r²SCAN with spin-orbit coupling, ΔSCF scaled to measurement gives La3GaO6 (space group R-3) (ion: Bi3+, site: La1) a Bi³⁺ A-band absorption energy of 2.88 eV.
r²SCAN with spin-orbit coupling, ΔSCF scaled to measurement gives the hafnium chloride HfCl₄ (space group P2/c) a Bi³⁺ A-band absorption energy of 3.77 eV.
r²SCAN with spin-orbit coupling, ΔSCF scaled to measurement predicts that the rubidium lutetium bromide Rb₃LuBr₆ (space group P2₁/c) has a Bi³⁺ A-band absorption energy of 3.25 eV.